[RPBE] B20 CoSi(001) / Ta-terminated rock-salt TaN(111), 7 atomic planes thick / B20 CoSi(001), listed from the bottom up, matched at 5:12:5 surface cells, strained by up to 2.7%, each crystal's close-packed rows turned from the last one's by 7° then 7° (remark: the same calculation in r2SCAN missed its lab check; an idealized interface): adhesion work of the lower CoSi–TaN interface = 3.73 J/m²
[hybrid DFT (HSE06)] Si_C near the 4H-SiC(1-100)/SiO2 interface, 2.1 Å into the 4H-SiC from interface 2, at a site bonded to 4 Si (remark: one site in one model; includes a wider rearrangement of the stack; its rebonding leaves an atom further out short of a bond; not converged with the cell's size; its depth differs with its charge; this method missed its lab check): +4/+2 trap level above the valence band edge of 4H-SiC = 0.12 eV, EC − E(+4/+2) for 4H-SiC = 3.02 eV, (+4/+2) charge transition level above the a-SiO2 VBM = 2.61 eV, trap level (+4/+2) below EC of a-SiO2 = 4.86 eV
[r²SCAN+rVV10] α-cristobalite SiO2(101) with 4.9 single silanols per nm², band of the wag of SiH2 bonded to N and O (mixed with the C-C stretch of CH3 bonded to C; one mode per cell) at the reacting site after the step O-SiMe3* + SiH2(NEt2)2 → O-SiH2(NEt2)* + SiMe3(NEt2) (earlier: SiMe3(NMe2) binds at O-H and loses NMe2 as HNMe2), 1.6 nm² cell (remark: the product may have lower forms): portion of the band attributable to the stated motion = 37 %
[r²SCAN+rVV10//rev-vdW-DF2] formation of OOH* and H* from H2O2* on the Mo(110) slab with Cp preadsorbed at a surface density of 2.3 nm⁻², 1.75 nm² cell (remark: the same calculation in rev-vdW-DF2 missed its lab check on clean surfaces' barriers; only an estimate, as no saddle converged; a reactant or product has no intact minimum; the clean surface's cell may differ in width; the clean surface's value is doubtful): ΔΔE_TS (covered − clean, each vs. gas phase) = -0.83 eV
[r²SCAN ΔSCF on r²SCAN+rVV10 geometries] fully oxygen-covered TiN(111), with the O adatoms extending the N sublattice and a third of them carrying H, N atom (in C8H27HfN4; bonded to H, 2 C and Hf; donating an H bond to O; one of 3 alike) of reacted Hf(NMe2)4 (turned into C8H27HfN4 (with H3 from the slab, on O)), coverage 0.62 per nm² (remark: its lab check passed, but had no case like this; an idealized termination; other products may be lower; the hole is probably overscreened in this small cell): N 1s BE (vs. EF, one-point calibration to experiment) = 400.98 eV, EB(N 1s) − EB(substrate N 1s) = 3.76 eV, screening component of the substrate-referenced nitrogen 1s binding-energy shift = 1.87 eV
[DD-PBE0 on HSE06 geometries] wurtzite AlN [No. 186], (S_N–S_N) defect complex, charge -1, spin 1/2, about Cs symmetry, nucleus: Al with 4 N at 1.89 to 1.91 Å, 2.64 Å from the atom with the most spin, mean of 2 alike (remark: the isotropic part lacks core polarization): ²⁷Al isotropic hyperfine coupling constant = 6.43 MHz, ²⁷Al anisotropic hyperfine constant b (A∥ = a + 2b) = 9.13 MHz
[DFT (r2SCAN)] one helium atom introduced into the amorphous W2N structure, in one cell, at the most stable site, with nearby atoms N 2.14, N 2.26, N 2.38, N 2.45, W 2.57, W 2.82, W 2.85, W 2.86, W 2.95, W 3.23, W 3.23, W 3.27 Å away (remark: a learned potential made the glass): ω_min of the three He vibrational modes in the frozen-host approximation = 253 cm-1, second-highest of the three vibrational frequencies of He in the frozen host = 406 cm-1, highest of the three He vibrational frequencies with host atoms fixed = 647 cm-1
[rev-vdW-DF2] the transition state for diffusion of O into the Ru(10-11) surface, the most weakly bound atom of an adsorbed layer of 4.5 O atoms/nm² (3 per cell), with the others left on the surface, between its most stable site on the surface and that up to 2.15 Å deep: maximum host-atom displacement induced by all O atoms in the cell = 0.56 Å, elastic energy stored in the cell's host lattice by all its oxygen atoms = 2.17 eV